1. HfZr₃N [Cm]: DFT-r2SCAN elastic stiffness C44 41.3 GPa, elastic stiffness C55 65.4 GPa, elastic stiffness C66 72.7 GPa, elastic stiffness C15 -1.2 GPa, elastic stiffness C25 1.1 GPa, elastic stiffness C35 -1.9 GPa
2. C₁₂H₁₂Cl₂N₂Pt [C2/c]: r2SCAN+rVV10 shifted to the HSE06 gap n_∞ 1.95, high-frequency relative permittivity 3.82, refractive index n (λ = 589 nm) 2.05, static electronic birefringence 0.534, birefringence value (Δn) at λ = 589 nm 0.654, Abbe no. 11
3. Pt₂CuZn₃ [P-3m1]: DFT-r2SCAN real part ε_1 of the complex permittivity for 633 nm light -12, imaginary part of the dielectric function at 633 nm 6.9
4. Mn₅PdPt₄ [Pmmm]: DFT-r2SCAN maximum local spin magnetic moment μ_spin within a sphere 4.07 μ_B
5. Y3PdZn8 [R3m]: DFT-r2SCAN yttrium 4d occupation number per atom 2.7, yttrium 4d band centre (filled states only, Fermi level at zero) -2.08 eV, palladium 4d occupation number per atom 9.4, palladium 4d band centre (filled states only, Fermi level at zero) -2.99 eV, zinc 3d occupation number per atom 10, zinc 3d band centre (filled states only, Fermi level at zero) -7.53 eV
6. YbPb3 [Pm-3m]: DFT-r2SCAN enthalpy of formation -0.41 eV per atom; vs lab value: formation enthalpy -35.37 kcal/mol (AuCu3 type, 298 K, DTA)
7. SrCuBi₂ [P4/nmm]: r2SCAN+rVV10 mean Bader atomic volume of strontium 19.8 Å^3, mean Bader atomic volume of copper 16.9 Å^3, mean Bader atomic volume of bismuth 36.8 Å^3
8. Ta₂Cr₃Ge [R-3m]: DFT-r2SCAN average volume per atom 13.9 Å³/atom
9. Na₂MnSc₂S₆ [C2/m]: DFT-r2SCAN total magnetic moment per atom 0.27 μ_B/atom
10. Rh₄Zn₃Si [R-3m]: DFT-r2SCAN density of states at the Fermi level 0.28 per eV per atom
11. CdIn₂GeN₄ [I-42m]: DFT-r2SCAN Bader partial charge averaged over Cd sites 1.00 e, Bader partial charge averaged over In sites 1.57 e, Bader partial charge averaged over Ge sites 2.05 e, Bader partial charge averaged over N sites -1.55 e
12. Sc2HfFe9 [R-3m]: DFT-r2SCAN EFG V_zz (Sc) 0.51 ×10²¹ V/m², EFG asymmetry parameter η at the Sc site 0.00, size of the Sc NMR quadrupolar coupling C_Q 2.70 MHz, max. NQR freq. (Sc) 0.578 MHz, EFG V_zz (Hf) 19.1 ×10²¹ V/m², EFG asymmetry parameter η at the Hf site 0.00
13. ScNi2RuB [P4/mmm]: DFT-r2SCAN average volume per atom 12.2 Å³/atom
14. Li₄Fe₃TeO₁₂ [P2]: r2SCAN+U conduction-band density-of-states effective mass 12 m_0, N_c at 300 K 9.9e+20 cm⁻³, energy offset of the next same-spin conduction band 0.03 eV, valence-band hole effective mass 11 m_0, hole density-of-states effective mass 9.7 m_0, N_V (300 K) 7.5e+20 cm⁻³
15. Ca₂CuSi₃ [Fmmm]: DFT-r2SCAN CIELAB lightness 71, CIELAB red-green coordinate a* -1, colour coordinate b* -1, C* value in CIELAB color space 2
16. TbMoO₄F [P2₁/c]: DFT-r2SCAN average volume per atom 14.1 Å³/atom